Formula  Space group  Case  Functional  Result  observed
zirconium tantalum carbide (Zr3TaC4)  Pm-3m  -  DFT (r2SCAN)  mean density of states in a window of roughly ±0.2 eV centred on EF 0.192 states/eV per atom; polycrystalline Young's modulus (Hill) 469.3 GPa; elastic modulus C11 537.9 GPa; elastic modulus C12 117.0 GPa; elastic modulus C44 187.2 GPa  -
titanium dioxide  Pnma  sheared by +2.25% between the [100] and [001] axes  hybrid DFT (HSE06)  theoretical smallest direct gap 4.940 eV  unstrained TiO2 (anatase, I41/amd): smallest direct gap = 3.5 eV
Ge2O3H2  R-3  -  PBE0@PBE  theoretical smallest direct gap 7.158 eV  -
zinc silicon nitride  R3m  biaxially strained by -1.2% in the (0001) plane  DFT (r2SCAN)  theoretical energy gap 1.19 eV  -
ordered MnSe0.5Te0.5  P-6m2  same cell size and shape as Mn2STe  hybrid DFT (HSE06)  maximum site-projected spin moment 4.314 μB  -
ordered W0.25Mo0.75N  P-3m1  -0.75% uniaxial deformation along [0001]  DFT (PBEsol)  mean density of states in a window of roughly ±0.2 eV centred on EF 0.358 states/eV per atom; strain energy per atom 1.365 meV/atom; applied uniaxial stress (σ > 0 for tension) -5.569 GPa  -
ordered InSe0.75S0.25  P3m1  +2% biaxial (0001) strain at constant perpendicular cell length  PBE0@PBE  theoretical smallest direct gap 1.341 eV  -
fluorite-type LaH2  Fm-3m  +1.5% uniaxial strain along [001]  DFT (PBE)  mean density of states in a window of roughly ±0.2 eV centred on EF 0.316 states/eV per atom; average Fermi velocity 5.148 10⁵ m/s; strain energy per atom 0.557 meV/atom; applied uniaxial stress (σ > 0 for tension) 0.790 GPa  -